DFT results

When a two-dimensional crystal of ScNbSe2Te2 is calculated with PBEsol, the electronic density of states near the Fermi level (within about 0.4 eV) is 0.400 states/eV per atom.